When AsSb [Cmc21] is calculated with rev-vdW-DF2 (remark: doubtful), the density of states N(E) averaged over approximately E$_{F}$ ± 0.2 eV is 0.101 states/eV per atom.

When NbWTe4 [#187] ([1-100] axis strained uniaxially by +2%) is calculated with DFT (LDA), the density of states N(E) averaged over approximately E$_{F}$ ± 0.2 eV is 0.564 states/eV per atom.

We ran DFT-PBE on PtNiGeSi [P2$_{1}$/m, No. 11] (-1.5% isotropic strain within the (100) plane) and found that its density of states N(E) averaged over approximately E$_{F}$ ± 0.2 eV is 0.330 states/eV per atom, its energy difference ΔE with respect to the unstrained lattice is 3.900 meV/atom and its mean biaxial stress (tension positive) is -2.834 GPa.

When VMoC$_{2}$ [P4/mmm, No. 123] is calculated with optB88-vdW, the density of states N(E) averaged over approximately E$_{F}$ ± 0.2 eV is 0.581 states/eV per atom and the mean carrier speed at the Fermi energy is 5.199 10⁵ m/s.

We ran DFT-PBE on Ba$_{2}$Mn$_{3}$As$_{2}$O$_{2}$ [I$\bar{4}$m2, No. 119] (uniaxially strained by -3% along [110], zero transverse strain) and found that its density of states N(E) averaged over approximately E$_{F}$ ± 0.2 eV is 0.412 states/eV per atom and its maximum site-projected spin moment is 3.677 Bohr magnetons.

We ran DFT (LDA) on platinum(IV) sulfide (PtS$_{2}$) [P6$_{3}$/mmc, No. 194] and found that its density of states N(E) averaged over approximately E$_{F}$ ± 0.2 eV is 0.585 states/eV per atom.

When Pb$_{4}$CGe$_{3}$ [Amm2, No. 38] is calculated with DFT (LDA), the density of states N(E) averaged over approximately E$_{F}$ ± 0.2 eV is 0.214 states/eV per atom, the G$_{VRH}$ is 25.39 GPa, the modulus of elasticity (Hill average) is 65.88 GPa, the isotropic Poisson ratio (VRH) is 0.297, the polycrystalline longitudinal sound velocity is 3.231 km s⁻¹ and the isotropic aggregate V$_{S}$ is 1.735 km s⁻¹.

We ran DFT-PBEsol on ruthenium aluminide (RuAl) [P$\bar{6}$m2, No. 187] (same cell size and shape as CoAl) and found that its density of states N(E) averaged over approximately E$_{F}$ ± 0.2 eV is 0.479 states/eV per atom and its mean carrier speed at the Fermi energy is 6.662 10⁵ m/s.

We ran DFT (LDA) on Zn3AuCo [P3m1] and found that its density of states N(E) averaged over approximately E$_{F}$ ± 0.2 eV is 0.609 states/eV per atom.

When AuGa2 [Fm-3m] is calculated with WC, the density of states N(E) averaged over approximately E$_{F}$ ± 0.2 eV is 0.312 states/eV per atom and the mean carrier speed at the Fermi energy is 11.23 10⁵ m/s.

We ran DFT-PBE on a two-dimensional crystal of HfSnSe$_{2}$Te$_{2}$ (uniaxial ΔL/L$_{0}$ = +1% along the in-plane direction orthogonal to a shortest lattice vector) and found that its density of states N(E) averaged over approximately E$_{F}$ ± 0.2 eV is 0.257 states/eV per atom, its energy difference ΔE with respect to the unstrained lattice is 0.660 meV/atom and its uniaxial stress as force per unit width (positive for tension) is 0.419 N/m.

When D019 MoRh$_{3}$ [P6$_{3}$/mmc, No. 194] is calculated with DFT-PBE (remark: doubtful), the density of states N(E) averaged over approximately E$_{F}$ ± 0.2 eV is 0.848 states/eV per atom.

We ran LAK on Nb$_{3}$Ta$_{3}$PtAl [R3, No. 146] and found that its density of states N(E) averaged over approximately E$_{F}$ ± 0.2 eV is 1.086 states/eV per atom.

When Pd$_{2}$CoNi [P3m1, No. 156] (same cell size and shape as Fe$_{2}$CoNi) is calculated with AM05, the density of states N(E) averaged over approximately E$_{F}$ ± 0.2 eV is 1.036 states/eV per atom, the mean carrier speed at the Fermi energy is 3.414 10⁵ m/s, the spin polarization ratio near the Fermi energy is -59.53 % and the maximum site-projected spin moment is 1.680 Bohr magnetons.

When MgY$_{2}$GeS$_{6}$ [P$\bar{6}$m2, No. 187] (external pressure of 4 GPa) is calculated with DFT-PBE, the density of states N(E) averaged over approximately E$_{F}$ ± 0.2 eV is 0.345 states/eV per atom.

When NbMoN$_{2}$ [P$\bar{3}$m1, No. 164] is calculated with LDA (VWN), the density of states N(E) averaged over approximately E$_{F}$ ± 0.2 eV is 0.385 states/eV per atom.

When Fe$_{6}$CuNi [P4/mmm, No. 123] is calculated with DFT-PBEsol, the density of states N(E) averaged over approximately E$_{F}$ ± 0.2 eV is 0.945 states/eV per atom, the spin polarization ratio near the Fermi energy is -45.78 % and the maximum site-projected spin moment is 2.628 Bohr magnetons.

When rock-salt chromium mononitride is calculated with DFT-PBEsol (remark: not the ground state; doubtful), the density of states N(E) averaged over approximately E$_{F}$ ± 0.2 eV is 1.119 states/eV per atom and the spin polarization ratio near the Fermi energy is 51.71 %.

We ran DFT-PBEsol on ordered Si$_{0.5}$Sn$_{0.5}$ [P3m1, No. 156] and found that its density of states N(E) averaged over approximately E$_{F}$ ± 0.2 eV is 0.168 states/eV per atom.

We ran rev-vdW-DF2 on ScTaN$_{2}$ [P6$_{3}$/mmc, No. 194] ([11$\bar{2}$0], [0001] shear strain component = +1.5%) and found that its density of states N(E) averaged over approximately E$_{F}$ ± 0.2 eV is 0.016 states/eV per atom.

We ran rev-vdW-DF2 on NiCu$_{5}$ [R$\bar{3}$m, No. 166] and found that its density of states N(E) averaged over approximately E$_{F}$ ± 0.2 eV is 0.507 states/eV per atom.

When CrB-type nickel monoboride is calculated with WC, the density of states N(E) averaged over approximately E$_{F}$ ± 0.2 eV is 0.284 states/eV per atom and the mean carrier speed at the Fermi energy is 4.752 10⁵ m/s.

When SrAgNiAs$_{2}$ [I$\bar{4}$m2, No. 119] (+2% isotropic strain within the (001) plane) is calculated with DFT-PBEsol, the density of states N(E) averaged over approximately E$_{F}$ ± 0.2 eV is 0.356 states/eV per atom, the energy difference ΔE with respect to the unstrained lattice is 4.396 meV/atom and the mean biaxial stress (tension positive) is 1.957 GPa.

When BaAg$_{5}$ [P6/mmm, No. 191] (same cell size and shape as BaPt$_{5}$) is calculated with DFT-PBE, the density of states N(E) averaged over approximately E$_{F}$ ± 0.2 eV is 0.470 states/eV per atom.

We ran DFT-r2SCAN on WPb$_{2}$ [P6$_{2}$22, No. 180] and found that its density of states N(E) averaged over approximately E$_{F}$ ± 0.2 eV is 0.561 states/eV per atom.

When AgAl4 [P-6m2] (-2% biaxial strain in the (11-20) plane) is calculated with r2SCAN+D4, the density of states N(E) averaged over approximately E$_{F}$ ± 0.2 eV is 0.354 states/eV per atom.

When Sc$_{3}$Ta$_{3}$Cd$_{2}$ [P$\bar{4}$m2, No. 115] (+2% isotropic strain within the (100) plane) is calculated with DFT-PBE, the density of states N(E) averaged over approximately E$_{F}$ ± 0.2 eV is 0.803 states/eV per atom, the energy difference ΔE with respect to the unstrained lattice is 6.283 meV/atom and the mean biaxial stress (tension positive) is 2.462 GPa.

When Ru4Pb3Si [R3] (on the lattice of Ru4Ge3Si) is calculated with DFT-r2SCAN, the density of states N(E) averaged over approximately E$_{F}$ ± 0.2 eV is 0.555 states/eV per atom.

We ran DFT (LDA) on Pd$_{3}$Ag$_{3}$Sn$_{2}$ [Pmm2, No. 25] and found that its density of states N(E) averaged over approximately E$_{F}$ ± 0.2 eV is 0.417 states/eV per atom.

We ran DFT-PBEsol on ZrNb$_{3}$Si$_{4}$ [Pmm2, No. 25] and found that its density of states N(E) averaged over approximately E$_{F}$ ± 0.2 eV is 0.493 states/eV per atom.

We ran DFT-PBEsol on ordered Sn$_{0.5}$Ge$_{0.5}$P [I$\bar{4}$2d, No. 122] and found that its density of states N(E) averaged over approximately E$_{F}$ ± 0.2 eV is 0.276 states/eV per atom.

When Sr2TiNbO6 [Fm-3m] (+1.5% uniaxial strain along [110]) is calculated with DFT-PBE, the density of states N(E) averaged over approximately E$_{F}$ ± 0.2 eV is 0.206 states/eV per atom.